Computed values

* reaction of Si(OH)$_{3}$-OH with HCl in water that breaks the Si-O bond, explicit solvation by 3 extra waters, 1 molar etchant in preassociated form, associative channel: LC-ωPBE-D3(BJ)/SMD//B3LYP-D4 (remark: this method missed its lab check) Gibbs energy change ΔG for forming the prereaction complex from the separated reactants at 25 °C 15.2 kJ/mol, free energy of TS1 with respect to the isolated reactants at 25 °C (Si–Cl formation with 2 H transfers) 59.0 kJ/mol, relative Gibbs energy of the intermediate adduct (25 °C, separated reactants taken as zero) 56.1 kJ/mol, Gibbs free energy of TS2 (Si–O bond cleavage) relative to the separated reactants at 25 °C 76.2 kJ/mol, Gibbs energy ΔG of the post-reactive complex relative to the reactants at infinite separation (25 °C) 39.5 kJ/mol
* aqueous cleavage of the B-O bond of [B(OH)F2-OSiH3]⁻ (a cluster model of borosilicate glass) by H3PO4, 3 more waters included explicitly, 1 mol dm⁻³ etchant, proceeds dissociatively: ωB97M-V/SMD//B3LYP-D4 (remark: this method missed its lab check; the change with temperature is unreliable; rough, as its top isn't a saddle) activation free energy at 80 °C (largest rise from the reactants or any earlier minimum) 70.8 kJ/mol, log10 k (Eyring, per bond, k in s⁻¹, 80 °C, 1 M etchant) 2.4, activation free energy at 160 °C (largest rise from the reactants or any earlier minimum) 85.8 kJ/mol, log10 k (Eyring, per bond, k in s⁻¹, 160 °C, 1 M etchant) 2.6